Relaxed structures from a DFT study of an O vacancy holding one H in amorphous Sn-Zn oxide (Sn:Zn = 1:2)

They can include metastable forms and reference structures, such as a clean host or a free molecule. Learned potentials proposed many of the starting structures, and made any amorphous part.

A periodic cell (O88Sn22Zn44), relaxed in r2SCAN:
154
Lattice="12.4159 0 0 0 12.4159 0 0 0 12.4159" pbc="T T T"
Zn 4.789 5.785 0.003
O 1.991 6.166 0.111
Sn 4.961 8.849 0.146
Zn 8.879 8.603 0.219
Sn 2.377 4.173 0.266
O 2.936 9.022 0.268
O 0.799 10.702 0.471
Sn 5.17 12.041 0.623
O 2.825 2.246 0.719
O 9.142 4.05 0.673
O 10.473 11.64 0.838
O 3.12 11.824 0.781
O 0.237 7.966 1.065
O 8.814 1.395 1.326
Zn 11.543 10.055 1.313
Zn 8.56 11.886 1.288
Sn 11.252 4.034 1.388
Zn 11.19 0.905 1.528
Zn 7.504 4.93 1.503
O 4.449 7.31 1.529
O 3.985 4.508 1.585
Sn 2.246 7.568 1.558
O 0.836 3.874 1.683
O 5.442 10.258 1.658
Zn 4.892 2.816 1.775
O 9.96 8.826 1.813
Sn 1.892 10.902 2.118
O 5.15 0.974 2.166
Zn 11.228 7.286 2.152
Zn 1.635 2.102 2.27
O 10.454 5.569 2.349
O 0.472 0.608 2.448
O 6.816 3.406 2.623
O 10.796 2.581 2.779
O 2.555 9.137 2.819
Zn 8.702 2.497 2.934
O 0.07 10.504 3.136
O 8.345 11.203 3.072
O 7.081 6.132 3.235
O 2.011 6.322 3.183
Zn 5.172 6.732 3.196
Zn 3.005 4.656 3.301
Zn 6.455 10.499 3.333
Zn 9.272 9.456 3.529
Zn 3.992 0.639 3.683
O 2.839 2.756 3.756
O 2.455 11.848 3.775
O 11.625 7.271 4.065
O 4.777 4.986 4.222
Zn 10.187 5.588 4.314
O 7.482 9.12 4.347
Sn 6.774 4.43 4.391
Zn 12.252 9.096 4.422
Sn 0.502 12.23 4.372
Zn 11.653 2.817 4.49
O 8.83 4.038 4.522
O 5.522 11.844 4.462
Zn 9.22 12.03 4.539
Zn 3.135 8.735 4.559
O 8.496 1.366 4.663
Zn 7.559 7.279 4.761
O 11.917 4.688 4.92
Sn 0.783 6.285 4.915
Zn 6.608 0.957 4.978
O 11.012 12.316 5.022
O 4.634 7.535 5.08
O 0.702 1.696 5.172
O 10.422 9.489 5.245
O 1.388 8.197 5.285
O 3.669 0.975 5.65
O 2.288 5.103 5.65
O 6.713 2.873 5.7
O 9.179 6.663 5.67
Sn 2.521 2.647 5.782
O 0.62 10.966 5.993
Sn 4.308 5.567 6.135
O 6.524 5.595 6.118
O 3.568 9.862 6.136
Sn 8.793 2.753 6.181
Zn 7.831 9.759 6.221
O 10.81 2.752 6.382
Sn 4.594 11.708 6.366
Zn 10.586 7.922 6.618
O 4.067 3.63 6.715
Sn 11.019 10.973 6.653
O 8.9 11.312 6.652
O 12.065 6.468 6.803
Zn 1.617 9.494 6.803
O 6.066 10.382 6.83
O 6.09 0.644 6.916
Sn 5.118 8.582 6.937
Zn 11.229 4.602 7.001
O 7.095 8.042 6.963
Zn 12.271 1.637 7.223
Zn 5.497 2.467 7.289
O 8.906 4.398 7.495
Sn 8.074 6.329 7.467
O 1.671 2.195 7.559
O 4.333 6.812 7.694
O 11.578 9.392 7.761
Zn 7.56 12.211 7.842
O 11.352 0.06 7.923
O 8.517 1.826 8.053
O 1.785 8.042 8.051
O 9.58 7.407 8.235
O 3.792 11.855 8.194
Zn 2.836 0.998 8.597
Sn 0.51 6.565 8.614
O 12.013 4.761 8.847
O 4.673 9.086 8.834
O 6.065 3.322 8.869
Zn 10.07 1.061 9.01
Sn 7.955 3.667 9.24
O 7.492 5.711 9.346
Zn 4.954 10.926 9.434
O 11.818 1.935 9.496
O 2.235 5.97 9.505
Sn 3.318 7.756 9.492
Zn 0.163 9.483 9.469
O 6.855 11.573 9.548
O 3.528 2.367 9.692
Zn 2.79 4.128 9.702
Zn 0.239 0.266 9.909
Zn 9.957 8.127 9.94
O 12.015 7.582 10.123
O 2.047 9.322 10.154
O 9.694 3.724 10.394
O 12.007 11.017 10.42
O 2.089 0.011 10.495
Sn 11.851 3.617 10.539
Zn 5.222 2.959 10.613
Zn 6.947 0.649 10.813
O 9.34 0.633 10.775
Zn 7.485 10.341 10.946
O 7.392 2.586 10.99
O 1.342 3.594 11.028
Zn 7.107 6.827 10.968
O 9.34 9.737 10.996
O 4.595 7.391 11.071
O 4.005 4.353 11.348
Zn 10.369 11.378 11.297
Zn 3.075 1.42 11.427
O 9.107 7.113 11.409
O 4.58 10.622 11.386
O 5.099 1.08 11.612
Sn 2.349 10.683 11.552
Zn 9.535 5.361 11.676
Zn 0.219 6.835 11.848
O 6.902 8.691 11.938
Sn 9.153 2.284 11.995
O 11.533 5.139 11.972
O 11.22 2.443 12.372
O 6.688 5.634 12.408
O 7.131 11.772 12.391

A periodic cell (HO87Sn22Zn44, charge +1), relaxed in r2SCAN:
154
Lattice="12.4159 0 0 0 12.4159 0 0 0 12.4159" pbc="T T T"
O 11.158 2.39 0.041
O 6.592 5.717 0.075
O 2.003 6.228 0.118
Sn 4.881 8.957 0.195
Sn 2.387 4.254 0.317
Zn 8.88 8.584 0.259
O 0.688 10.821 0.534
O 9.168 4.178 0.644
O 2.824 9.284 0.557
Sn 5.069 12.121 0.649
O 2.93 2.356 0.786
O 10.405 11.657 0.828
O 3.005 11.98 0.759
O 0.207 7.968 1.129
Zn 8.483 11.912 1.235
O 8.738 1.429 1.294
Sn 11.276 4.098 1.382
Zn 11.483 10.109 1.437
Zn 11.164 0.946 1.481
Zn 7.567 4.937 1.48
O 4.331 7.421 1.513
Sn 2.192 7.573 1.624
O 0.859 3.884 1.712
O 4.025 4.631 1.677
O 5.328 10.35 1.705
Zn 4.857 2.841 1.783
O 9.929 8.846 1.876
Sn 1.983 10.787 2.07
O 5.134 0.998 2.204
Zn 1.659 2.093 2.253
O 10.547 5.642 2.424
Zn 11.251 7.392 2.36
O 0.358 0.749 2.508
O 6.79 3.395 2.603
Zn 5.181 6.119 2.575
O 10.725 2.667 2.774
Zn 8.673 2.516 2.928
O 8.307 11.21 3.027
O 2.331 9.054 3.067
O 0.066 10.562 3.129
O 7.047 6.05 3.172
O 1.892 6.277 3.195
Zn 2.913 4.638 3.396
Zn 6.382 10.526 3.366
Zn 9.119 9.394 3.548
Zn 3.957 0.704 3.72
O 2.446 11.867 3.689
O 2.882 2.72 3.766
Zn 9.437 12.111 4.189
O 4.759 4.971 4.255
Zn 10.05 5.589 4.324
O 11.685 7.576 4.296
O 7.334 9.099 4.317
Sn 0.518 12.256 4.322
Zn 11.677 2.893 4.423
Sn 6.744 4.388 4.397
Zn 0.414 9.151 4.374
O 8.791 4.018 4.506
O 5.485 11.883 4.493
Zn 3.368 8.586 4.59
O 8.524 1.307 4.672
Zn 7.161 7.261 4.755
O 11.831 4.767 4.891
Zn 6.648 0.916 5.022
Sn 0.756 6.277 4.989
O 0.72 1.731 5.147
O 11.03 12.331 5.112
O 4.842 7.546 5.255
O 1.675 8.021 5.447
O 9.85 9.701 5.486
O 2.293 5.014 5.614
O 9.065 6.767 5.563
O 3.591 0.964 5.705
O 6.726 2.842 5.714
Sn 2.556 2.717 5.809
O 0.6 10.816 5.851
O 6.555 5.605 6.118
Sn 8.808 2.748 6.156
Sn 4.354 5.605 6.171
Zn 7.998 9.627 6.203
O 3.639 9.869 6.159
O 10.819 2.762 6.313
Sn 4.58 11.723 6.378
Zn 10.614 7.934 6.475
O 4.124 3.659 6.75
Sn 11.021 10.984 6.712
O 12.075 6.436 6.845
Zn 1.709 9.466 6.821
O 6.198 10.418 6.801
O 6.07 0.641 6.971
Zn 12.309 1.687 7.01
Zn 11.151 4.611 7.045
Sn 5.189 8.609 7.036
O 7.137 8.081 7.153
Zn 5.544 2.484 7.351
O 9.001 4.46 7.428
Sn 8.146 6.36 7.44
O 9.151 11.473 7.491
O 1.643 2.277 7.578
O 11.632 9.384 7.703
O 4.293 6.836 7.767
Zn 7.284 11.827 7.845
O 11.602 0.186 7.993
O 8.537 1.967 8.041
O 9.7 7.387 8.183
O 1.655 8.11 8.194
O 3.74 11.859 8.2
Zn 9.732 0.567 8.624
Zn 2.847 1.058 8.563
Sn 0.45 6.498 8.684
O 12.048 4.65 8.85
O 6.121 3.41 8.895
O 4.627 9.139 8.868
Sn 8.041 3.674 9.2
O 7.609 5.728 9.354
Zn 0.239 9.397 9.418
O 2.215 5.981 9.529
Sn 3.256 7.795 9.493
Zn 4.792 10.955 9.537
O 3.582 2.424 9.63
Zn 0.253 0.271 9.679
Zn 2.804 4.163 9.697
O 6.722 11.527 9.658
Zn 9.941 8.129 9.907
O 11.982 7.561 10.17
O 2.068 9.338 10.284
Sn 12.017 3.212 10.38
O 9.704 3.698 10.396
O 12.172 10.99 10.39
O 2.037 0.147 10.463
Zn 5.232 3.018 10.587
O 9.782 0.68 10.663
H 10.692 1.037 10.711
Zn 6.721 0.655 10.806
O 7.453 2.446 10.928
Zn 7.24 6.771 11.034
O 9.321 9.727 11.011
Zn 7.442 10.32 11.018
O 1.452 3.529 11.085
O 4.42 7.553 11.135
Zn 2.996 1.577 11.415
O 4.01 4.376 11.367
O 9.166 7.108 11.44
Zn 10.572 11.15 11.369
Zn 9.781 5.373 11.492
O 4.477 10.688 11.456
O 5.008 1.176 11.644
Sn 2.165 10.822 11.556
Zn 0.163 6.804 11.914
Sn 9.121 2.407 12.033
O 11.65 5.035 11.955
O 6.854 8.69 12.005
Zn 4.736 5.927 12.18
O 7.044 11.818 12.379

A periodic cell (HO87Sn22Zn44, charge +1), relaxed in HSE06:
154
Lattice="12.4159 0 0 0 12.4159 0 0 0 12.4159" pbc="T T T"
O 11.147 2.412 0.041
O 6.559 5.707 0.07
O 2.024 6.208 0.135
Sn 4.877 8.947 0.198
Sn 2.381 4.237 0.335
Zn 8.873 8.572 0.253
O 0.712 10.8 0.526
O 9.163 4.185 0.647
O 2.834 9.262 0.551
Sn 5.069 12.106 0.651
O 2.904 2.341 0.787
O 10.402 11.668 0.816
O 3.019 11.945 0.774
O 0.232 7.947 1.126
O 8.755 1.45 1.284
Zn 8.487 11.939 1.251
Sn 11.276 4.105 1.381
Zn 11.478 10.135 1.43
Zn 11.157 0.963 1.465
Zn 7.544 4.927 1.468
O 4.329 7.408 1.501
Sn 2.197 7.564 1.625
O 0.85 3.884 1.712
O 4.002 4.607 1.694
O 5.331 10.34 1.694
Zn 4.838 2.823 1.796
O 9.937 8.845 1.865
Sn 1.975 10.77 2.071
O 5.122 0.978 2.198
Zn 1.642 2.093 2.267
O 10.566 5.644 2.421
Zn 11.266 7.396 2.354
O 0.331 0.752 2.518
O 6.787 3.393 2.617
Zn 5.174 6.097 2.563
O 10.73 2.697 2.776
Zn 8.683 2.532 2.928
O 2.35 9.053 3.048
O 8.318 11.215 3.037
O 0.073 10.56 3.119
O 7.037 6.038 3.169
O 1.888 6.288 3.199
Zn 2.908 4.645 3.419
Zn 6.391 10.523 3.355
Zn 9.118 9.396 3.535
Zn 3.964 0.652 3.72
O 2.42 11.867 3.671
O 2.871 2.723 3.777
Zn 9.421 12.117 4.232
O 4.766 4.97 4.259
Zn 10.061 5.597 4.322
O 11.696 7.574 4.293
O 7.335 9.082 4.293
Sn 0.505 12.251 4.314
Zn 11.689 2.911 4.426
Sn 6.745 4.391 4.397
Zn 0.397 9.161 4.387
O 8.786 4.034 4.513
O 5.506 11.875 4.504
Zn 3.363 8.592 4.592
O 8.535 1.329 4.683
Zn 7.15 7.249 4.75
O 11.845 4.785 4.909
Zn 6.664 0.922 5.039
Sn 0.764 6.291 4.993
O 0.727 1.718 5.133
O 11.037 12.317 5.12
O 4.835 7.545 5.256
O 1.672 8.034 5.442
O 9.836 9.726 5.491
O 2.307 5.041 5.609
O 9.061 6.772 5.569
O 3.618 0.949 5.696
O 6.745 2.854 5.713
Sn 2.579 2.689 5.798
O 0.59 10.811 5.837
O 6.549 5.6 6.111
Sn 8.817 2.774 6.153
Sn 4.348 5.605 6.16
Zn 7.981 9.592 6.175
O 3.659 9.878 6.158
O 10.822 2.775 6.314
Sn 4.61 11.72 6.383
Zn 10.607 7.942 6.5
O 4.127 3.656 6.722
Sn 11.016 10.991 6.719
Zn 1.721 9.475 6.812
O 6.205 10.403 6.809
O 12.092 6.452 6.853
O 6.091 0.634 6.97
Zn 12.319 1.684 6.988
Sn 5.181 8.599 7.026
Zn 11.165 4.622 7.051
O 7.115 8.06 7.134
Zn 5.566 2.498 7.335
O 8.997 4.472 7.425
Sn 8.137 6.356 7.43
O 1.665 2.261 7.545
O 9.175 11.517 7.5
O 4.279 6.836 7.745
O 11.622 9.396 7.696
Zn 7.298 11.806 7.858
O 11.633 0.188 7.985
O 8.555 1.999 8.03
O 9.664 7.398 8.183
O 1.651 8.131 8.202
O 3.765 11.87 8.19
Zn 9.766 0.61 8.615
Zn 2.869 1.065 8.559
Sn 0.463 6.511 8.68
O 4.619 9.131 8.849
O 6.132 3.374 8.91
O 12.067 4.67 8.852
Sn 8.041 3.676 9.195
O 7.587 5.714 9.329
Zn 0.231 9.39 9.432
O 2.222 6.006 9.519
Sn 3.251 7.811 9.487
Zn 4.799 10.945 9.531
Zn 0.27 0.208 9.672
O 3.554 2.425 9.657
Zn 2.791 4.178 9.735
O 6.72 11.527 9.669
Zn 9.927 8.124 9.91
O 11.986 7.548 10.162
O 2.076 9.348 10.286
Sn 12.02 3.231 10.372
O 9.685 3.717 10.393
O 12.117 10.969 10.381
O 2.039 0.107 10.48
Zn 5.217 3.01 10.589
O 9.802 0.71 10.657
H 10.702 1.074 10.724
Zn 6.728 0.651 10.831
O 7.471 2.438 10.932
Zn 7.221 6.749 11.03
O 9.295 9.721 11.018
Zn 7.419 10.314 11.035
O 1.431 3.564 11.101
O 4.412 7.566 11.12
Zn 10.522 11.169 11.348
Zn 2.993 1.555 11.422
O 3.999 4.362 11.391
O 9.138 7.1 11.428
Zn 9.785 5.377 11.503
O 4.476 10.675 11.459
Sn 2.205 10.801 11.576
O 5.006 1.159 11.656
Zn 0.187 6.79 11.913
Sn 9.127 2.431 12.029
O 11.643 5.042 11.969
O 6.831 8.685 12.017
Zn 4.7 5.939 12.17
O 7.038 11.815 12.4

A periodic cell (HO87Sn22Zn44, charge +1), relaxed in r2SCAN:
154
Lattice="12.4159 0 0 0 12.4159 0 0 0 12.4159" pbc="T T T"
O 7.02 11.839 0.016
O 11.218 2.401 0.062
O 2.04 6.24 0.125
Sn 4.835 9.009 0.226
O 6.51 5.859 0.297
Zn 8.901 8.633 0.288
Sn 2.388 4.279 0.387
O 9.183 4.13 0.552
O 2.74 9.33 0.565
Sn 5.016 12.13 0.6
O 0.589 10.858 0.666
O 2.922 12.002 0.682
O 2.917 2.38 0.832
O 10.352 11.701 0.894
O 0.201 7.913 1.142
O 8.754 1.468 1.294
Zn 8.433 11.964 1.303
Sn 11.231 4.114 1.375
Zn 11.112 0.976 1.542
Zn 7.653 4.85 1.463
Zn 11.39 10.19 1.549
O 4.3 7.515 1.558
Sn 2.183 7.585 1.644
O 0.82 3.918 1.733
O 4.056 4.648 1.7
Zn 4.858 2.846 1.806
O 5.242 10.401 1.757
O 9.907 8.869 1.935
Sn 2.018 10.767 2.065
O 5.091 0.994 2.171
Zn 5.388 6.117 2.208
Zn 1.612 2.121 2.271
O 10.46 5.655 2.407
Zn 11.222 7.393 2.361
O 0.292 0.819 2.6
O 6.781 3.406 2.614
O 10.684 2.709 2.791
Zn 8.648 2.516 2.942
O 2.297 9.054 3.108
O 8.284 11.247 3.097
O 7.05 6.061 3.199
O 1.894 6.282 3.219
O 0.041 10.578 3.204
Zn 3.006 4.709 3.414
Zn 6.34 10.562 3.388
Zn 9.076 9.415 3.596
Zn 3.936 0.72 3.715
O 2.892 2.74 3.735
O 2.431 11.886 3.672
Zn 9.999 5.627 4.337
O 11.669 7.574 4.292
Zn 9.428 12.137 4.265
Zn 11.659 2.929 4.418
Sn 6.71 4.419 4.408
O 4.741 4.928 4.357
Zn 0.404 9.139 4.394
O 7.291 9.134 4.36
Sn 0.513 12.248 4.355
O 8.75 4.048 4.538
O 5.438 11.938 4.517
Zn 3.365 8.539 4.596
O 8.496 1.335 4.703
Zn 7.087 7.288 4.769
O 11.785 4.796 4.888
Sn 0.728 6.275 4.989
Zn 6.625 0.941 5.057
O 0.72 1.763 5.199
O 11.03 12.385 5.191
O 4.853 7.552 5.296
O 1.661 8.007 5.476
O 9.831 9.723 5.532
O 2.232 4.978 5.644
O 9.023 6.801 5.604
O 3.483 0.971 5.746
Sn 2.544 2.767 5.745
O 6.677 2.866 5.73
O 0.573 10.84 5.927
O 3.62 9.881 6.149
Sn 8.758 2.783 6.186
Sn 4.363 5.601 6.232
O 6.538 5.613 6.187
Zn 7.971 9.655 6.249
O 10.774 2.81 6.302
Sn 4.534 11.742 6.396
Zn 10.559 7.946 6.53
O 4.031 3.656 6.834
Zn 1.724 9.492 6.822
O 6.161 10.447 6.814
Sn 10.971 11.008 6.781
Zn 12.117 1.574 6.92
O 12.032 6.455 6.868
O 6.005 0.666 6.998
Zn 11.121 4.632 7.073
Sn 5.171 8.633 7.058
O 7.118 8.116 7.233
Zn 5.5 2.507 7.374
O 8.982 4.49 7.471
Sn 8.108 6.378 7.495
O 9.097 11.515 7.512
O 1.516 2.285 7.595
O 4.252 6.86 7.796
O 11.525 9.415 7.804
Zn 7.237 11.862 7.876
O 11.53 0.19 8.075
O 8.497 1.986 8.056
H 1.365 3.073 8.145
O 9.681 7.365 8.249
O 1.607 8.155 8.209
O 3.693 11.827 8.223
Zn 2.852 0.988 8.717
Sn 0.432 6.514 8.696
Zn 9.635 0.562 8.793
O 12.212 4.567 8.803
O 6.089 3.459 8.892
O 4.585 9.181 8.873
Sn 8.017 3.679 9.236
Zn 0.174 9.457 9.444
O 7.605 5.735 9.459
Sn 3.202 7.878 9.507
O 3.501 2.497 9.596
O 2.2 6.054 9.585
Zn 4.784 10.979 9.591
O 6.707 11.545 9.688
Zn 2.832 4.27 9.802
Zn 0.029 0.495 9.853
Zn 9.919 8.167 9.951
O 11.972 7.566 10.188
O 9.761 3.673 10.347
O 2.021 9.434 10.283
O 1.939 0.266 10.469
Sn 12.01 3.208 10.481
O 12.22 11.076 10.527
Zn 5.226 2.948 10.562
O 9.529 0.612 10.728
Zn 6.842 0.671 10.853
O 7.429 2.539 10.967
O 1.471 3.562 11.143
O 4.375 7.62 11.137
O 9.335 9.765 11.053
Zn 7.428 10.344 11.061
Zn 7.251 6.815 11.158
O 4.044 4.338 11.404
Zn 9.767 5.357 11.441
Zn 10.465 11.349 11.372
Zn 2.959 1.626 11.457
O 9.177 7.113 11.503
O 4.561 10.692 11.494
Sn 1.859 10.925 11.541
O 4.984 1.167 11.567
Sn 9.203 2.277 11.939
O 11.647 5.027 11.921
Zn 0.171 6.792 11.923
Zn 4.731 5.96 11.993
O 6.84 8.705 12.051

A periodic cell (HO87Sn22Zn44, charge +1), relaxed in HSE06:
154
Lattice="12.4159 0 0 0 12.4159 0 0 0 12.4159" pbc="T T T"
O 7.021 11.853 0.037
O 11.217 2.424 0.06
O 2.066 6.218 0.139
Sn 4.828 9.003 0.23
O 6.474 5.83 0.285
Zn 8.888 8.617 0.287
Sn 2.377 4.259 0.402
O 9.183 4.131 0.551
O 2.747 9.307 0.571
O 2.918 11.956 0.639
Sn 5.012 12.11 0.587
O 0.588 10.83 0.678
O 2.889 2.363 0.83
O 10.348 11.714 0.892
O 0.225 7.881 1.139
O 8.781 1.491 1.283
Zn 8.436 11.995 1.322
Sn 11.23 4.119 1.371
Zn 7.62 4.819 1.436
Zn 11.102 0.998 1.534
O 4.3 7.484 1.53
Sn 2.188 7.572 1.646
Zn 11.37 10.218 1.573
O 0.811 3.919 1.733
O 4.034 4.624 1.713
Zn 4.833 2.823 1.811
O 5.231 10.394 1.755
O 9.911 8.864 1.93
Sn 2.031 10.734 2.042
O 5.064 0.966 2.152
Zn 5.378 6.093 2.225
Zn 1.596 2.12 2.285
O 10.487 5.653 2.407
Zn 11.238 7.395 2.358
O 0.265 0.825 2.614
O 6.779 3.399 2.627
O 10.691 2.738 2.794
Zn 8.661 2.528 2.945
O 2.309 9.044 3.099
O 8.292 11.254 3.11
O 7.044 6.048 3.204
O 1.894 6.287 3.225
O 0.049 10.57 3.202
Zn 3.001 4.707 3.434
Zn 6.344 10.567 3.38
Zn 9.069 9.416 3.587
O 2.411 11.88 3.627
Zn 3.94 0.675 3.717
O 2.89 2.734 3.742
Zn 10.009 5.631 4.335
O 11.691 7.566 4.289
O 7.287 9.121 4.34
Zn 9.415 12.141 4.309
Sn 0.511 12.233 4.338
Zn 11.67 2.941 4.423
Sn 6.716 4.418 4.409
O 4.753 4.934 4.355
Zn 0.408 9.139 4.401
O 8.748 4.059 4.545
O 5.454 11.936 4.53
Zn 3.364 8.541 4.6
O 8.509 1.355 4.713
Zn 7.069 7.279 4.768
O 11.796 4.808 4.919
Sn 0.739 6.281 4.993
Zn 6.641 0.946 5.078
O 0.736 1.747 5.187
O 11.045 12.371 5.196
O 4.855 7.552 5.295
O 1.669 8.004 5.482
O 9.823 9.74 5.537
O 2.244 4.977 5.631
O 9.022 6.804 5.611
O 3.494 0.952 5.74
Sn 2.56 2.744 5.736
O 6.696 2.876 5.73
O 0.572 10.833 5.911
O 3.638 9.89 6.15
Sn 8.769 2.806 6.185
Sn 4.367 5.596 6.222
O 6.534 5.603 6.184
Zn 7.956 9.62 6.223
O 10.777 2.813 6.302
Sn 4.558 11.742 6.405
Zn 10.552 7.952 6.551
O 4.04 3.649 6.802
Zn 1.743 9.5 6.813
O 6.163 10.431 6.82
Sn 10.969 11.015 6.781
Zn 12.123 1.565 6.896
O 12.052 6.476 6.878
O 6.023 0.659 6.997
Sn 5.162 8.621 7.049
Zn 11.138 4.641 7.074
O 7.097 8.093 7.213
Zn 5.521 2.516 7.365
O 8.985 4.501 7.467
Sn 8.103 6.373 7.488
O 9.114 11.556 7.497
O 1.531 2.283 7.573
O 4.232 6.859 7.766
O 11.511 9.435 7.807
Zn 7.246 11.834 7.883
O 8.509 2.018 8.045
O 11.548 0.19 8.064
H 1.381 3.064 8.121
O 9.648 7.382 8.247
O 1.602 8.189 8.231
O 3.724 11.843 8.224
Zn 2.851 0.988 8.725
Sn 0.444 6.533 8.694
Zn 9.649 0.595 8.775
O 12.223 4.597 8.809
O 6.102 3.432 8.905
O 4.574 9.171 8.853
Sn 8.02 3.683 9.233
O 7.593 5.723 9.435
Zn 0.175 9.458 9.445
Sn 3.195 7.901 9.514
O 3.482 2.505 9.608
O 2.204 6.086 9.576
Zn 4.797 10.964 9.591
O 6.719 11.548 9.696
Zn 2.821 4.29 9.836
Zn 0.003 0.512 9.853
Zn 9.902 8.163 9.957
O 11.979 7.565 10.181
O 9.755 3.686 10.34
O 2.036 9.466 10.296
O 1.916 0.275 10.465
Sn 12.009 3.239 10.475
O 12.215 11.082 10.538
Zn 5.21 2.96 10.563
O 9.581 0.64 10.716
Zn 6.832 0.675 10.868
O 7.456 2.532 10.962
O 4.371 7.632 11.126
O 9.316 9.763 11.064
Zn 7.4 10.343 11.094
O 1.453 3.594 11.153
Zn 7.223 6.797 11.164
O 4.032 4.336 11.428
Zn 10.44 11.348 11.372
Zn 2.961 1.622 11.452
Zn 9.766 5.358 11.45
O 9.148 7.104 11.492
O 4.639 10.671 11.501
Sn 1.792 10.95 11.529
O 4.981 1.162 11.573
Sn 9.22 2.289 11.925
O 11.643 5.03 11.924
Zn 0.194 6.779 11.919
Zn 4.66 5.982 12.042
O 6.826 8.693 12.077

A periodic cell (HO87Sn22Zn44, charge +1), relaxed in r2SCAN:
154
Lattice="12.4159 0 0 0 12.4159 0 0 0 12.4159" pbc="T T T"
O 6.634 5.671 0.055
O 1.944 6.265 0.154
Zn 8.876 8.662 0.233
Sn 4.881 8.945 0.199
Sn 2.337 4.282 0.327
O 2.847 9.268 0.608
O 0.702 10.805 0.565
O 9.141 4.062 0.709
Sn 5.055 12.115 0.656
O 2.816 2.37 0.781
O 10.412 11.637 0.82
O 2.998 11.978 0.768
O 0.191 8.021 1.232
Zn 8.501 11.893 1.231
O 8.948 1.394 1.326
Zn 11.48 10.117 1.418
Zn 11.069 0.939 1.54
Zn 7.494 4.853 1.51
O 4.338 7.385 1.51
Sn 11.198 4.197 1.551
O 0.799 3.971 1.73
O 3.999 4.622 1.692
Sn 2.195 7.602 1.677
O 5.305 10.346 1.701
Zn 4.773 2.83 1.794
O 9.891 8.876 1.866
Sn 1.965 10.822 2.113
O 5.085 1.012 2.21
Zn 1.576 2.16 2.288
O 10.339 5.766 2.426
Zn 11.199 7.459 2.446
O 0.283 0.81 2.513
O 6.802 3.345 2.662
Zn 5.145 6.15 2.667
O 10.708 2.726 2.843
Zn 8.672 2.486 2.957
O 8.204 11.249 3.015
O 2.341 9.096 3.104
O 0.035 10.594 3.127
O 7.022 6.027 3.201
O 1.929 6.339 3.26
Zn 2.89 4.67 3.427
Zn 6.319 10.537 3.358
Zn 8.989 9.423 3.463
Zn 3.92 0.723 3.739
O 2.378 11.942 3.715
O 2.834 2.761 3.778
O 4.742 4.971 4.292
O 7.24 9.062 4.279
Zn 9.341 11.994 4.327
Sn 0.424 12.302 4.318
Sn 6.738 4.382 4.434
Zn 10.025 5.628 4.38
O 11.615 7.641 4.39
Zn 11.688 2.957 4.494
Zn 0.322 9.236 4.475
O 5.453 11.899 4.492
O 8.787 4.046 4.585
O 11.869 4.857 4.628
O 8.522 1.309 4.697
Zn 3.274 8.631 4.684
Zn 7.151 7.244 4.78
Zn 6.645 0.928 4.991
Sn 0.74 6.333 5.023
O 10.975 0.06 5.152
O 0.709 1.769 5.178
O 4.748 7.556 5.323
O 9.623 10.053 5.363
O 1.582 8.106 5.548
O 9.053 6.828 5.628
O 3.617 1.02 5.725
O 6.719 2.857 5.749
O 2.272 5.062 5.67
Sn 2.537 2.742 5.832
O 0.464 10.836 5.797
O 6.533 5.642 6.136
Zn 7.889 9.64 6.149
Sn 8.8 2.731 6.201
Sn 4.318 5.628 6.21
O 3.618 9.931 6.198
O 10.829 2.879 6.372
Sn 4.603 11.763 6.393
Zn 10.585 7.882 6.554
Sn 10.936 11.055 6.717
O 4.104 3.677 6.789
O 6.178 10.43 6.837
O 6.137 0.651 6.931
O 12.024 6.282 6.886
Zn 12.288 1.709 7.033
Zn 1.694 9.656 6.964
Sn 5.135 8.638 7.085
O 7.094 8.112 7.199
Zn 5.526 2.465 7.341
Zn 10.96 4.635 7.258
O 8.928 4.48 7.487
Sn 8.069 6.376 7.497
O 1.628 2.313 7.606
O 11.45 9.345 7.607
O 9.182 11.565 7.644
O 4.298 6.835 7.838
Zn 7.312 11.861 7.88
O 11.615 0.219 8.033
O 8.571 2.006 8.109
O 1.61 8.074 8.221
H 1.477 10.842 8.205
O 3.891 12.002 8.237
O 9.674 7.29 8.258
Zn 2.804 1.066 8.575
Sn 0.462 6.464 8.684
Zn 9.765 0.595 8.847
O 4.515 9.184 8.893
O 6.051 3.304 8.954
O 12.011 4.608 8.967
Zn 0.61 11.921 9.183
Sn 7.966 3.674 9.258
O 7.484 5.709 9.386
Zn 0.217 9.27 9.366
O 2.196 5.918 9.53
Sn 3.247 7.741 9.54
Zn 4.799 10.994 9.576
Zn 2.693 4.096 9.698
O 6.709 11.581 9.685
O 3.426 2.374 9.766
Zn 9.899 8.182 9.917
O 11.925 7.482 10.155
O 9.735 3.78 10.442
O 12.153 10.78 10.437
O 1.988 9.073 10.482
O 2.048 12.413 10.471
Zn 5.111 2.982 10.623
Zn 6.768 0.717 10.835
O 9.675 0.681 10.755
Sn 11.791 3.842 10.803
O 7.477 2.535 10.998
Zn 7.101 6.871 11.02
O 9.333 9.789 11.005
Zn 7.473 10.389 11.018
O 1.28 3.584 11.101
O 4.513 7.492 11.128
Zn 10.556 11.355 11.286
O 3.919 4.394 11.387
O 9.054 7.174 11.415
Zn 2.922 1.423 11.501
O 4.447 10.66 11.467
Sn 2.142 10.709 11.578
O 4.998 1.188 11.67
Zn 9.446 5.442 11.8
Zn 0.166 7.038 11.947
Sn 9.225 2.269 11.966
O 6.838 8.744 12.001
O 11.475 5.323 12.152
Zn 4.753 5.874 12.255
O 11.258 2.574 12.384
O 7.03 11.865 12.409
